## amorphous 51.3SiO₂–44MgO–4.7Ta₂O₅ (mol%)
DFT (r2SCAN) results
remark: a learned potential made the glass
formation energy: -2.924 eV/atom

## a-As₂₄Sb₂₃Ge₁₁.₅Se₄₁.₅
r²SCAN+D3 results
remark: a learned potential made the glass
formation energy: -0.0668 eV/atom

## a-Si₀.₉Mg₀.₁O₁.₂₂₂N₀.₄₅₂
DFT (r2SCAN) results
remark: a learned potential made the glass
formation energy: -2.329 eV/atom

## a-Si₀.₇Al₀.₂₄La₀.₀₆O₁.₀₀₃N₀.₅₆₄
DFT (r2SCAN) results
remark: a learned potential made the glass
formation energy: -2.277 eV/atom

## amorphous 87.6SiO₂–9.3TiO₂–3.1Al₂O₃ (mol%)
DFT (r2SCAN) results
remark: a learned potential made the glass
formation energy: -2.928 eV/atom

## a-Sb₁₇Si₁₃Se₇₀
r²SCAN+D3 results
remark: a learned potential made the glass
formation energy: -0.219 eV/atom

## amorphous 63.4SiO₂–22Ta₂O₅–14.6SrO (mol%)
DFT (r2SCAN) results
remark: a learned potential made the glass
formation energy: -2.981 eV/atom

## a-Si₀.₇₂Ta₀.₂₈O₁.₆₉₂N₀.₂₉₉
DFT (r2SCAN) results
remark: a learned potential made the glass
formation energy: -2.584 eV/atom

## amorphous Ge20Ga12Se47.6Te20.4
r²SCAN+D3 results
remark: a learned potential made the glass
formation energy: -0.231 eV/atom

## a-As₃₁Te₆₉
r²SCAN+D3 results
remark: a learned potential made the glass
formation energy: 0.111 eV/atom

## a-As₂₇Ge₆Ga₅Te₃₉.₇S₂₂.₃
r²SCAN+D3 results
remark: a learned potential made the glass
formation energy: -0.0425 eV/atom

## amorphous Si62Al33Ti5 oxide
DFT (r2SCAN) results
remark: a learned potential made the glass
formation energy: -2.963 eV/atom

## a-Sb₂₂Ge₁₅Se₆₃
r²SCAN+D3 results
remark: a learned potential made the glass
formation energy: -0.201 eV/atom

## a-As₂₇Ge₁₈Ga₁₃Te₃₄.₄Se₇.₆
r²SCAN+D3 results
remark: a learned potential made the glass
formation energy: -0.0458 eV/atom

## a-Sb₂₄Ga₁₂Ge₁₁.₅Te₄₄.₁Se₈.₄
r²SCAN+D3 results
remark: a learned potential made the glass
formation energy: -0.0981 eV/atom

## a-As₂₇Se₆₂Te₁₀.₉
r²SCAN+D3 results
remark: a learned potential made the glass
formation energy: 0.0129 eV/atom